Calculated properties

Al in place of Hf paired with a vacancy of O at the head-to-tail 90° domain wall on (011) in polar orthorhombic (Pca21) HfO2, a twin that exchanges b and c, by the operation (a,c,b), charge +1, defect at (0, 0, 0) and (0.25, -0.25, -0.25) of the non-polar parent's cell, 3-fold O site, one defect per 74 Å² of wall, wall moving with oxygen staying in its cation tetrahedron / r²SCAN on r²SCAN+rVV10 geometries (remark: not checked against measurements; the periodic cell distorts the wall's potential step; the wall slides freely from some places; only estimated from the clean wall's barrier; uncorrected for its images' field, which can attract the wall) / overall energy barrier for the domain wall to pass the defect, easier direction: 0.921 eV / overall barrier to wall passage through the defect, higher-barrier direction: 0.921 eV
pair of scandium atoms replacing aluminum at the 180-degree domain wall on (10-10) in wurtzite AlN, IDB* zigzag boundary, defect charge q = 0, at (0.333, 0.667, 0) and (-0.667, -0.333, 0) in units of the non-polar parent's lattice vectors, sheet density of one defect per 185 Å², wall translated with a flat profile / LDA on r²SCAN+rVV10 geometries (remark: not checked against measurements) / overall energy barrier for the domain wall to pass the defect, easier direction: 5.880 eV / overall barrier to wall passage through the defect, higher-barrier direction: 5.883 eV / clean-wall barrier for an equal wall area: 5.791 eV